Simulation summary

r2SCAN-D4//ωB97X-D3(BJ) predicts that gaseous GaCl2(NHtBu) (name: (tert-butylamido)dichlorogallium) (remark: this method's mean absolute error is over its lab check's limit) has a vertical ionization energy of 8.86 eV.
B2GP-PLYP-D3(BJ)//ωB97X-D3(BJ) gives gaseous BCl2(OH) (name: dichloro(hydroxy)borane) (remark: not checked against measurements) a vertical ionization energy of 11.76 eV and an adiabatic ionization energy of 11.21 eV.
B2GP-PLYP-D3(BJ)//ωB97X-D3(BJ) gives gaseous MoHF (name: fluorohydridomolybdenum) (remark: not checked against measurements) a vertical ionization energy of 8.60 eV, an adiabatic ionization energy of 8.52 eV, an adiabatic electron affinity of 1.22 eV and an anion vertical detachment energy of 2.10 eV.
PBE0-D3(BJ)//ωB97X-D3(BJ) predicts that gaseous Zn(OH)(dmap) (name: (1-dimethylamino-2-propoxo)(hydroxo)zinc) (remark: not checked against measurements) has a vertical ionization energy of 8.57 eV and an adiabatic ionization energy (the cation is rearranged) of 7.76 eV.
PBE0-D3(BJ)//ωB97X-D3(BJ) predicts that gaseous GaMe2(SMe) (name: (methanethiolato)dimethylgallium) (remark: not checked against measurements) has a vertical ionization energy of 8.73 eV, an adiabatic ionization energy of 8.25 eV, an adiabatic electron affinity of 0.15 eV and an anion vertical detachment energy of 1.07 eV.
B2GP-PLYP-D3(BJ)//ωB97X-D3(BJ) predicts that gaseous Hf(OMe)3 (name: trimethoxohafnium) (remark: not checked against measurements) has a vertical ionization energy of 6.17 eV, an adiabatic ionization energy of 5.90 eV, a vertical electron affinity of 0.33 eV, an adiabatic electron affinity of 0.37 eV and an anion vertical detachment energy of 0.40 eV.
ωB97M-V//ωB97X-D3(BJ) gives gaseous PtS2 (name: platinum disulfide) (remark: not checked against measurements; spin-contaminated) a vertical ionization energy of 9.65 eV, a vertical electron affinity of 3.14 eV, an adiabatic electron affinity of 3.17 eV and an anion vertical detachment energy of 3.28 eV.
ωB97M-V//ωB97X-D3(BJ) gives gaseous Ir(NH2)3 (name: triamidoiridium) (remark: not checked against measurements) a vertical ionization energy of 7.64 eV, an adiabatic ionization energy of 7.66 eV, an adiabatic electron affinity of 0.00 eV and an anion vertical detachment energy of 1.19 eV.
r2SCAN-D4//ωB97X-D3(BJ) predicts that gaseous TeCl(OMe) (name: chloro(methoxo)tellurium) (remark: not checked against measurements) has a vertical ionization energy of 8.35 eV, an adiabatic ionization energy of 8.15 eV, a vertical electron affinity of 0.54 eV, an adiabatic electron affinity of 2.08 eV and an anion vertical detachment energy of 3.06 eV.
ωB97M-V//ωB97X-D3(BJ) gives gaseous ScCl (name: scandium monochloride) (remark: not checked against measurements; a ground state's spin is unsure; spin-contaminated; not a one-electron transition, so may not be a spectrum's first strong band) a vertical ionization energy of 6.47 eV.
ωB97M-V//ωB97X-D3(BJ) gives gaseous ZnMe (name: methylzinc) (remark: not checked against measurements) a vertical ionization energy of 7.30 eV, an adiabatic ionization energy of 7.25 eV, a vertical electron affinity of 0.73 eV, an adiabatic electron affinity of 0.81 eV and an anion vertical detachment energy of 0.85 eV.
CCSD(T)//ωB97X-D3(BJ) predicts that gaseous AsOI (name: iodooxoarsenic) (remark: not checked against measurements) has a vertical ionization energy of 9.97 eV, an adiabatic ionization energy of 9.49 eV and an adiabatic electron affinity of 1.92 eV.
B2GP-PLYP-D3(BJ)//ωB97X-D3(BJ) predicts that gaseous GaO2 (name: gallium dioxide) (remark: not checked against measurements) has a vertical ionization energy of 10.70 eV, a vertical electron affinity of 3.98 eV and an anion vertical detachment energy of 4.24 eV.
PBE0-D3(BJ)//ωB97X-D3(BJ) predicts that gaseous Y(OMe)3 (name: trimethoxoyttrium) (remark: not checked against measurements) has a vertical ionization energy of 8.72 eV, an adiabatic ionization energy of 8.52 eV, a vertical electron affinity of 0.33 eV, an adiabatic electron affinity of 0.51 eV and an anion vertical detachment energy of 0.70 eV.
PBE0-D3(BJ)//ωB97X-D3(BJ) predicts that gaseous SiMe(NH2)2 (name: diamido(methyl)silicon) (remark: not checked against measurements) has a vertical ionization energy of 6.83 eV, an adiabatic ionization energy of 5.47 eV, a vertical electron affinity of 0.04 eV, an adiabatic electron affinity of 0.62 eV and an anion vertical detachment energy of 1.50 eV.
B2GP-PLYP-D3(BJ)//ωB97X-D3(BJ) predicts that gaseous PdCp(NH2) (name: amido(cyclopentadienyl)palladium) (remark: not checked against measurements) has a vertical ionization energy of 7.34 eV, a vertical electron affinity of 0.85 eV and an adiabatic electron affinity (the anion is rearranged) of 1.43 eV.